We ran HSE06 on Cd$_{3}$Sn$_{2}$S$_{3}$Se$_{2}$ (R3m) (pressurized to 2 GPa) and found that its V/N is 22.4 Å^3/atom.
We ran r²SCAN on rubidium sodium cadmium phosphide (RbNaCd$_{2}$P$_{2}$) (P4mm) and found that its calculated density is 4.182 g/cm3, its mean nearest-neighbour (NN) spacing is 2.905 Å, its lattice constant a is 4.392 Å, its c is 8.135 Å and its average distance from the Cd site to its 4 nearest neighbors is 2.720 Å.
We ran LDA on BaNiPF (P4/nmm) (under biaxial strain of +1.6% in the (001) plane) and found that its D(E) averaged from about 0.2 eV below to about 0.2 eV above E$_{F}$ is 0.411 states/eV per atom.
We ran SOGGA on strontium palladium arsenide (Sr$_{3}$PdAs$_{4}$) (Immm) and found that its formation enthalpy is -0.86 eV atom⁻¹.
When Ti2RuZn (P4/mmm) is calculated with r²SCAN, the lattice constant a is 3.088 Å, the c is 6.217 Å, the calculated density is 7.345 g/cm3, the mean nearest-neighbour (NN) spacing is 2.666 Å and the average distance from Ru to its 8 nearest neighbors is 2.652 Å.
We ran HSE06 on barium palladium antimonide (BaPdSb) (P-6m2) and found that its theoretical band gap is 0.00 eV.
When AlGa$_{3}$P$_{2}$Sb$_{2}$ (C2) is calculated with r²SCAN (remark: without LO-TO splitting), the ω$_{max}$(Γ) is 422 cm-1.
When lanthanum yttrium palladium oxide (LaY$_{3}$Pd$_{4}$O$_{10}$) (Pm) (under biaxial strain of -2.4% in the (001) plane) is calculated with PBE0, the theoretical smallest direct gap is 3.940 eV.
When InAl5P4Sb2 (P3m1) is calculated with PET-MAD-S 1.6 (machine-learned potential), the V/N is 24.0 Å^3/atom.
We ran DSH+SOC on Cd$_{4}$Hg$_{2}$Se$_{2}$TeS$_{3}$ (C2) and found that its theoretical band gap is 1.20 eV.
When Pb2Cd2S3Te (Cm) (+1.6% uniaxial strain along [010]) is calculated with PBE0 (remark: doubtful: the step to a band edge, which was taken from another method's bands, may not hold here), the theoretical band gap is 2.04 eV.
When CaPdBi2O6 (R3) is calculated with r²SCAN (remark: without LO-TO splitting), the ω$_{max}$(Γ) is 640 cm-1.